crystal	system	method	remark	ionisation energy (from the bulk band edge, mean of both faces) [eV]
free-standing (112) slab of tetragonal (P42/nmc) Hf₀.₅Zr₀.₅O₂ with 8 cation layers	indexing cell 3.6 × 3.6 × 5.2 Å, alternate-plane Hf/Zr order, substitution per face: 1 NH for O per 37 Å²	one-shot HSE06 on r2SCAN+rVV10 orbitals and geometries	this method missed its lab check; it may have no barrier to the lower form; sensitive to the arrangement of H; only metastable; the k-mesh can miss a band edge	7.30